Within rSCAN, Cs2AgCoI4Cl2 in C2/m is found to have a theoretical bandgap of 0.72 eV.
The (001) surface of W2Cr in Cmcm (8.7 Å film) was studied in MACE-MPA-0 (machine-learned potential), where its surface energy equals 3.03 J/m^2.